First-principles data

Hg2Cd2Mg2Te3S3 [C2, no. 5] / r2SCAN / electron effective mass: 0.13 m0
Au2SiS3 [Cmc21, no. 36] / PBEsol / electron effective mass: 0.40 m0
Ga3AlAsSb3 [P3m1], -1% uniaxial strain along [11-20] / r2SCAN / average volume per atom: 27.3 Å3/atom
eta-Sn4Au [Ccce, no. 68], uniaxially strained by +3% along [100] / PBEsol (remark: doubtful) / energy relative to the unstrained structure: 3.899 meV per atom
Ga2InPAs2 [P3m1, no. 156] / PBEsol (remark: doubtful: the gap is so narrow that the bands may be crossed or inverted) / calculated VBM–CBM gap: 0.03 eV
In2Cu8PdNi [Immm, no. 71] / PET-OMat-S (machine-learned potential) / average volume per atom: 13.7 Å3/atom
Zn2Au2La [I4/mmm, no. 139] / HSE06 / average volume per atom: 21.2 Å3/atom
Y2SbSe [R-3m, no. 166], same cell size and shape as Sc2SbSe / PBEsol / N(E) within ~0.2 eV of E_F: 0.343 states/eV per atom / mean Fermi speed: 6.823 10⁵ m/s
In3PS3 [Cm] / PBEsol (remark: without LO-TO splitting) / top zone-centre optical mode: 348 cm⁻¹
Al4P3Sb [R3m], +1.2% uniaxial strain along [0001] / HSE06 / calculated minimum direct band gap: 1.361 eV
aluminum orthoniobate [Cmmm, no. 65] / MN12-SX / calculated VBM–CBM gap: 3.24 eV
ordered Mg0.5Zn0.5O [P-6m2, no. 187] / PBEsol on HSE06 bands with spin–orbit coupling / orientation-averaged electron mobility at room temperature: 227.2 cm²/Vs / 300 K electron mobility parallel to the basal plane: 238.4 cm²/Vs / mobility of electrons parallel to the c axis at room temperature: 204.9 cm²/Vs / electron mobility (strain-plane average, 300 K): 221.7 cm²/Vs / μ_n (300 K, normal to strain plane): 238.4 cm²/Vs